the gas-phase reaction BH2OCH(CH2N(CH3)2)(CH3) → CH3N(CH3)CH2CHCH2 + BH2OH / RPBE//PBE0-D3(BJ) (remark: the same calculation in ωB97M-V missed its lab check on main-group barriers) / transition-state enthalpy relative to reactants at 298 K, one step 236.1 kJ/mol
non-crystalline In–Ga–Zn oxide with [In]:[Ga]:[Zn] = 10:1:1, In atom (bonded to 4 O at 2.01 to 2.06 Å), defect-free, quenched sample 4 / LAK on r2SCAN geometries (remark: such values missed their lab check, which had only other elements; a learned potential made the glass; the sign means little, as η is near 1) / ¹¹⁵In quadrupole coupling C_Q (eQV_zz/h) 84 MHz